compound  space group  case  theory  remark  result
In2Ga2PSb3  Amm2  +1.6% biaxial strain in the (001) plane  PBE+D3  -  energy difference ΔE with respect to the unstrained lattice 2.959 meV atom⁻¹; average in-plane normal stress (+ tensile, − compressive) 1.049 GPa
HfSn₃O₈  P-42m  -  SCAN  -  hole effective mass (harmonic mean over directions) 1.306 mₑ
TiPt  Pm-3m  at the lattice parameters of TiFe  PW91  -  average DOS within approximately ±0.2 eV of the Fermi level 1.227 states/eV per atom
C₂GeSi  C2/m  at a pressure of 6 GPa  DFT-PBE  -  theoretical Eg 0.0 eV
Mo₃WS₈  P-6m2  -  GFN1-xTB (tight binding)  doubtful: it relaxed to a cell whose proportions differ from the given one's by over 8%  theoretical lowest direct band-gap energy E_dir 0.888 eV
MoS₂  -  two-dimensional crystal  DFT-r2SCAN  -  average two-dimensional elastic modulus E2D 130.3 N/m
Rb₃K₃Au₂O₂  P-4m2  uniaxial strain ∥ [110]: -2.4%  DFT-PBE  -  mean atomic volume 32 Å^3/atom
MnZnS₂  Cm  -  DFT (LDA)  -  ΔEf -0.8 eV atom⁻¹